compound  symmetry  case  functional  result  measured
AsCdPd5  P4/mmm, tetragonal  -  r2SCAN+rVV10  formation enthalpy -0.42 eV per atom  -
F6GaRbTl2  Fm-3m, cubic  -  r2SCAN, of the electrons alone, at long wavelengths  optical refractive index 1.640; optical birefringence 0.000  -
O5TeTlV  Cc, monoclinic  -  DFT (r2SCAN)  net magnetic moment μ 0.00 μB/atom  -
Ca2O6SbSc  R3, rhombohedral  -  hybrid DFT (HSE06)  formation enthalpy -2.77 eV per atom  -
SSeW  P-3m1, trigonal  -  r2SCAN+rVV10  V/N 19.4 Å³/atom  -
CsScPd5Te2  P4/mmm  -  r2SCAN+rVV10  formation enthalpy -0.78 eV per atom  -
Al2CoZr6  P-62m, hexagonal  -  DFT (r2SCAN)  crystal density 6.04 g cm⁻³; decomposition energy (negative if stable) 9 meV per atom; E_coh per atom 5.45 eV per atom; density of states at the Fermi energy 0.99 per eV per atom  density = 6.08 g/cm³ (β1-K2UF6 type, X-ray density, X-ray powder diffraction)
AgMo3Se3  Imma, orthorhombic  -  r2SCAN+rVV10  net magnetic moment μ 0.00 μB/atom  -
KNb5O13  Pbcm  -  hybrid DFT (HSE06)  calculated E_gap 3.98 eV  -
Li3Pt2F  R-3m  wavelength: 633, thickness: 10  r2SCAN+rVV10, from the optical spectrum  intraband plasma energy ħω_p 6.06 eV  -
GeKP  R3m, rhombohedral  -  hybrid DFT (HSE06)  calculated minimum direct energy gap 1.83 eV  -
BrClNbS2  P-1, triclinic  -  hybrid DFT (HSE06)  calculated minimum direct energy gap 2.43 eV  -